First-principles data

formula, symmetry, theory, result
BiHg2Te4, "P-3m1, No. 164", r²SCAN+rVV10, density 7.55 g/cm³; energy above competing phases 130 meV/atom; cohesive energy 2.06 eV/atom; states at Fermi level 0.56 per eV per atom
TlGa3Al4I16, "P1, No. 1", r2SCAN meta-GGA, density 4.01 g/cm³; energy above competing phases 5 meV/atom; cohesive energy 2.57 eV/atom